Simulation summary

Compound; Space group; Case; Method; Remark; Result
an isolated pair of neutral Sn and Sb atoms; -; lowest electronic state found, relative to the separate atoms; scalar-relativistic PBE0; not checked against measurements; "interaction energy (0.35 Å apart) 9390.6 eV; interaction energy (0.4 Å apart) 6550.1 eV; interaction energy (0.45 Å apart) 4763.3 eV; interaction energy (0.5 Å apart) 3540.7 eV; interaction energy (0.6 Å apart) 2009.9 eV; interaction energy (0.7 Å apart) 1172.3 eV"
amorphous mixed oxide of indium, gallium and zinc in the atomic proportions 1:1:2; -; "Zn atom (neighbours O at 1.83, 1.93 and 2.02 Å; nearest metal Zn at 2.65 Å; 6.43 Å from the defect) at an O vacancy holding one H (charge 0; as H on metal; the missing O was bonded to 1 In, 1 Ga and 2 Zn; nearest metals Zn at 1.9 Å, Ga at 2.0 Å, In at 2.1 Å, Zn at 2.3 Å and Zn at 3.4 Å)"; HSE06 on r²SCAN geometries; "not checked against measurements; a learned potential made the glass; it may ionize in a larger cell; the isotropic part lacks core polarization; this form is never the stable one in HSE06"; "isotropic ⁶⁷Zn hyperfine coupling 21.7 MHz; principal ⁶⁷Zn hyperfine value (smallest in size) 18.0 MHz; principal ⁶⁷Zn hyperfine value (middle in size) 20.6 MHz; principal ⁶⁷Zn hyperfine value (largest in size) 26.6 MHz"
gaseous RuCl(CO)3; -; -; ωB97M-V//ωB97X-D3(BJ); -; ground-state spin multiplicity 2
sapphire (aluminum(III) oxide); -; Fe-on-Al substitution, charge -1, spin 2, about C1 symmetry, nucleus: O with 3 Al at 1.82 to 1.94 Å and 1 Fe at 1.95 Å, 1.95 Å from the atom with the most spin; DFT-HSE06; -; "principal ¹⁷O hyperfine value (smallest in size) -7.39 MHz; principal ¹⁷O hyperfine value (middle in size) -7.84 MHz; principal ¹⁷O hyperfine value (largest in size) -12.7 MHz; core-polarization part of the isotropic ¹⁷O hyperfine coupling 1.91 MHz"
clean Co(0001) surface; -; "reaction Ru(tmm)(CO)3 → C7H5O3Ru* + H* (by C-H scission; Ru(tmm)(CO)3 = tricarbonyl(trimethylenemethane)ruthenium), lateral cell area 0.84 nm², under 10 Pa of gas"; transition-state theory on rev-vdW-DF2//r²SCAN+rVV10; "this method missed its lab check on sticking probabilities; with estimated vibrations"; "log10 of the reverse rate constant in s⁻¹ (250 °C) 10.3; log10 of the reaction probability per collision (250 °C) 0.0"
gas-phase dissociative ionization e⁻ + WF5(NHMe) → WF4(NHMe)⁺ + F + 2 e⁻; -; -; PBE0-D3(BJ)//ωB97X-D3(BJ); not checked against measurements; thermochemical threshold energy at 0 K 12.50 eV
gaseous CF3OCHF2; -; name: difluoromethyl trifluoromethyl ether; binary-encounter-Bethe (BEB) theory on Hartree-Fock orbitals with an ωB97M-V threshold; -; peak total electron-impact ionization cross section 8.70 Å²
the gas-phase dissociative electron attachment e⁻ + HfCl3(NEtMe) → HfCl2(NEtMe)⁻ + Cl; -; -; r²SCAN-D4//ωB97X-D3(BJ); not checked against measurements; thermochemical threshold energy at 0 K 4.69 eV
NiSi (nickel monosilicide); Pnma, No. 62; randomly distributed Si vacancies, Si-site fraction 24%, overall site fraction 12.0/100, no phonons, direction-averaged; r²SCAN + Kubo-Greenwood on PBEsol geometries; "not checked against measurements; the lattice partly rebuilt itself on relaxing; a cell changed shape, which a film might not allow"; "residual resistivity 157 μΩ cm; residual resistivity per defect concentration 13 μΩ cm per % of sites"
an isolated pair of neutral Zr and Pb atoms; -; lowest electronic state found, head-on collision, by centre-of-mass energy; scalar-relativistic LDA; "not checked against measurements; lacks spin-orbit coupling, which matters here"; "distance of closest approach (at 1 eV) 2.045 Å; distance of closest approach (at 3 eV) 1.960 Å; distance of closest approach (at 10 eV) 1.782 Å; distance of closest approach (at 30 eV) 1.548 Å; distance of closest approach (at 100 eV) 1.251 Å"
reaction Rh(acac)(cod)* + O* → Rh(cyclo[CCH2CH2CHCHCH2CH2CH])(acac)* + OH* on Rh(211); -; acac: acetylacetonate, cod: 1,5-cyclooctadiene; RPBE//rev-vdW-DF2; -; activation barrier from the separately adsorbed reactants 1.25 eV
aqueous [Co(NH3)(H2O)5]³⁺; -; octahedral, singlet; B3LYP-D4/C-PCM with no outer waters; -; "O-H bond length of the most positive H 0.976 Å; zero-point energy 451.3 kJ/mol; coordination number of Co 6"
gas-phase protolysis MoO2Cl2 + HN(CH3)2 → MoO2(N(CH3)2)Cl + HCl; -; -; ωB97X-D3(BJ); -; "Mo-N distance (new bond in the first product) 1.89 Å; Mo-N Mayer bond order (new bond in the first product) 1.05; Hirshfeld charge on the Mo in the first product 0.88 e; H-Cl distance (new bond in the second product) 1.28 Å; H-Cl Mayer bond order (new bond in the second product) 0.99"
Co₂YB₂; I4/mmm, No. 139; DFT-r2SCAN optimised crystal structure; LAK + Boltzmann transport with a constant mean free path; the same calculation in r2SCAN missed its lab check; "ordinary weak-field Hall coefficient at 295 K (negative if electron-like) (field along a) 1.84 ×10⁻¹⁰ m³/C; ordinary weak-field Hall coefficient at 295 K (negative if electron-like) (field along c) 2.17 ×10⁻¹⁰ m³/C; ordinary weak-field Hall coefficient at 295 K (negative if electron-like) (averaged over directions) 1.95 ×10⁻¹⁰ m³/C"
hydroxylated m-ZrO₂(1̄11) slab carrying 4.5 bridging OH per nm²; -; "reaction O-H* + Ru(EtCp)2 → O-Ru(EtCp)* + EtCpH (Ru(EtCp)2 = bis(ethylcyclopentadienyl)ruthenium) at a full inhibitor layer of butanethiol (bound by BuSH + OH* → C4H9S* + H2O; 3.0 per nm²), less one molecule per cell,, surface cell area 1.33 nm²"; HSE06-D3(BJ)//r²SCAN+rVV10; "not checked against measurements; from a constrained structure, not a true saddle"; "transition-state energy (relative to the separated reactants) 1.55 eV; activation barrier (from the adsorbed state) 2.86 eV; shift of the transition-state energy by the inhibitor (inhibited less uninhibited surface, each at its best site) 0.77 eV"
F-covered monoclinic HfO₂(1̄11), 18.3 F atoms/nm²; -; etch step *HfF4 + HF(g) → *HfF4-F + H (on 1 O) (HF splitting its H-F bond), starting geometry around one Hf atom: Hf-O bonds of 1.96, 1.98, 2.22 Å, Hf-F bonds of 2.01, 2.05, 2.14, 2.34 Å, in a cell of 1.31 nm²; transition-state theory on ωB97M-V//r²SCAN+rVV10; "not checked against measurements; the surface is metastable, as it has a lower form"; "log10 of the rate of crossing the barrier in s⁻¹ (from the gas at 1 Torr, per free site, 250 °C) -4.0; log10 of the rate of crossing the barrier in s⁻¹ (from the gas at 1 Torr, per free site, 600 °C) -1.5; log10 of the rate constant of crossing the barrier in s⁻¹ (from the adsorbed state, 25 °C) -9.5; log10 of the rate constant of crossing the barrier in s⁻¹ (from the adsorbed state, 250 °C) 0.1; log10 of the rate constant of crossing the barrier in s⁻¹ (from the adsorbed state, 600 °C) 5.1"
rutile tin(IV) oxide; P4₂/mnm, No. 136; Mg-on-Sn substitution, charge -1, spin 1/2, about Cs symmetry, nucleus: Sn with 6 O at 2.01 to 2.14 Å, 2.14 Å from the atom with the most spin; PBEsol on HSE06 geometries; -; net spin on the atom (in its Voronoi cell) -0.005 electrons
amorphous ternary oxide containing indium and gallium in a mole ratio of 3 to 1; -; "In atom (bonded to 6 O; 2.76 Å from the defect) at interstitial H (charge +1; as a hydroxyl; nearest metals In at 2.8 Å, Ga at 2.9 Å, In at 2.9 Å, In at 3.1 Å and In at 3.1 Å)"; LAK on r²SCAN geometries; "such values missed their lab check, which had only other elements; a learned potential made the glass; includes a lasting rearrangement of the glass"; quadrupole coupling C_Q of ¹¹⁵In -173 MHz
gaseous Ir(EtCp)(chd); -; 10 Pa in 100 Pa of N2, chd: 1,3-cyclohexadiene; unimolecular rate theory on CCSD(T)//PBE0-D3(BJ); "the same calculation in ωB97M-V missed its lab check on main-group rates; faster routes may be missing"; "log10 of an upper bound on the total one-step unimolecular decomposition rate in s⁻¹ (100 °C) -28.2; log10 of an upper bound on the total one-step unimolecular decomposition rate in s⁻¹ (200 °C) -18.1; log10 of an upper bound on the total one-step unimolecular decomposition rate in s⁻¹ (300 °C) -11.6; log10 of an upper bound on the total one-step unimolecular decomposition rate in s⁻¹ (400 °C) -7.0; temperature at which an upper bound on the total one-step unimolecular decomposition rate reaches 0.01 s⁻¹ 555 °C"
β-Si₃N₄(0001) (6.0 NH₂/nm², 6.0 NH/nm²); -; "N atom (in BClH2N; bonded to 2 H and B; donating an H bond to N) of the adsorbed product of the step N-BCl2* + NH3 → N-BCl(NH2)* + HCl (earlier: BCl3 binds at N-H and loses Cl as HCl), adsorption density 0.67 nm⁻²"; r²SCAN on r²SCAN+rVV10 geometries; the product may have lower forms; "Bader charge of N (ground state) -1.67 e; Bader charge of N (with the core hole, counting its charge) -1.47 e; adsorbate's gain of Bader electrons with the core hole (which overstates the charge transfer) 0.19"
gaseous GeMe3(NH2); -; name: aminotrimethylgermane; ωB97M-V//ωB97X-D3(BJ); not checked against measurements; "vertical ionization energy 9.10 eV; adiabatic ionization energy 8.42 eV"
wurtzite AlN containing 33.3 at.% gadolinium relative to total cations; -; (0001) film, +1% biaxial strain, one Al₃₂Gd₁₆N₄₈ SQS, lowest-barrier unconstrained switching path found, 48 f.u.; DFT-r2SCAN; not checked against measurements; switching barrier 23.6 meV per formula unit
clean Mo(110) surface; -; "H2O adsorbed on a full inhibitor layer of butanal (bound by butanal → C4H7O* + ½ H2; 5.9 per nm²), surface cell area 1.54 nm²"; r²SCAN+rVV10; the reference surface relaxed to a lower form; "shortest distance from the molecule's H to the surface's O 2.25 Å; net Bader charge of the adsorbed molecule -0.02 e"
clean W(110) surface; -; "reaction MoCl5 → MoCl4* + Cl* at a full inhibitor layer of 1,3-diisopropylimidazol-2-ylidene (bound by IiPr → C9H15N2* + ½ H2; 1.3 per nm²), lateral cell area 1.48 nm², under 10 Pa of gas"; transition-state theory on rev-vdW-DF2//r²SCAN+rVV10; "not checked against measurements; an unconfirmed saddle; other bonds change too; the inhibitors move aside, over an unknown barrier; with estimated vibrations"; "log10 of the net rate per site in s⁻¹, ignoring competing reactions (250 °C) 4.1; log10 of the net rate per site in s⁻¹, ignoring competing reactions (400 °C) 3.8; log10 of the net rate per site in s⁻¹, ignoring competing reactions (550 °C) 3.4"